{"compound": "monoclinic zirconium oxide", "system": "Ge–N complex (Ge(Zr)–N(O)), charge 0, spin 1/2, on the O site with 3 Zr at a mean 2.09 Å, about C1 symmetry, nucleus: Zr with 6 O at 2.03 to 2.27 Å and 1 N at 2.28 Å, 2.28 Å from the atom with the most spin", "method": "DD-PBE0 on HSE06 geometries", "remark": "this charge is never the stable one; the isotropic part is numerically unsure by about 3 MHz; the isotropic part lacks core polarization", "isotropic ⁹¹Zr hyperfine coupling a [MHz]": 13.6}
{"compound": "HfZrO4", "space_group": "Pc", "system": "La on Hf's site next to Ti on Hf's site, polar orthorhombic phase, Hf and Zr in alternate (001) planes, charge 0, spin 1/2, about C1 symmetry, nucleus: Zr with 7 O at 2.03 to 2.24 Å, 3.21 Å from the atom with the most spin", "method": "PBEsol on HSE06 geometries", "remark": "hardly checked against measurements for such a metal; a lower, rearranged state exists; the isotropic part is numerically unsure by about 3 MHz; the isotropic part lacks core polarization", "isotropic ⁹¹Zr hyperfine coupling a [MHz]": 3.15}
{"compound": "zirconium orthosilicate", "space_group": "I4_1/amd", "system": "Si vacancy defect, charge 0, spin 1, about C1 symmetry, nucleus: Zr with 8 O at 2.03 to 2.46 Å, 3.39 Å from the atom with the most spin", "method": "HSE06", "remark": "a lower, rearranged state exists; the state is in doubt; the isotropic part is numerically unsure by about 3 MHz; the isotropic part lacks core polarization", "isotropic ⁹¹Zr hyperfine coupling a [MHz]": -2.92}